DFT results

At the r2SCAN+rVV10 level, tetragonal Hf₃TiCN₂ (I4mm) shows an enthalpy of formation of -1.45 eV per atom.
According to vdW-DF2, rhombohedral Sn₃ZnSSe₃ (R3m) (remark: doubtful: it relaxed to a cell whose proportions differ from the given one's by over 8%) has an enthalpy of formation of -0.51 eV per atom.
According to LDA, W2Mo2Ir3Pt (Cmm2) (remark: doubtful: it includes the strain energy of another functional's geometry) has an enthalpy of formation of -0.36 eV per atom.
According to PET-OMat-S (machine-learned potential), AuCu5 (P-62m) has an enthalpy of formation of -0.01 eV per atom.
According to LDA, rhombohedral CoPt₃ (R-3m) (remark: doubtful: it includes the strain energy of another functional's geometry) has an enthalpy of formation of 0.00 eV per atom.
According to HSE06, trigonal Cs₂LiRhF₆ (P-3m1) (remark: doubtful: it includes the strain energy of another functional's geometry) has an enthalpy of formation of -2.59 eV per atom.
According to r2SCAN+SOC, trigonal TiMo₂Si₂C₅ (P3m1) has an enthalpy of formation of 0.02 eV per atom.
At the MACE-MPA-0 (machine-learned potential) level, BaSrSeSO8 (P3m1) shows an enthalpy of formation of -2.09 eV per atom.